Simulation summary

| Compound | Case | Functional | Remark | Result |
|---|---|---|---|---|
| CH₂NCH₂ surface species on a Ni₂Al₃(101̄1) slab with aluminum termination | - | rev-vdW-DF2 | - | nearest-neighbour C_ads–Al_surf distance 2.12 Å; nearest-neighbour N_ads–Al_surf distance 1.93 Å; intra-adsorbate C–H bond length 1.10 Å; intra-adsorbate C–N bond length 1.42 Å |
| CH adsorbed on Al/Sc-terminated Al3Sc(111) precovered with 12.1 N per nm² | 1.16 nm² cell | rev-vdW-DF2 | the surface itself rearranges; the layer rearranges into a higher form than its reference, and a lower one may exist; the layer has a lower arrangement that the search missed; may include a further rebuilding of the surface | nearest-neighbour C_ads–Al_surf distance 1.97 Å; nearest-neighbour C_ads–Sc_surf distance 2.36 Å; intra-adsorbate C–H bond length 1.11 Å |